Crystal  Space group  Method  E above hull [meV atom⁻¹]  Atomization energy per atom [eV per atom]  D_calc [g cm⁻³]
Sr2ZrSe4  Pbam  r2SCAN+rVV10  34  4.96  4.91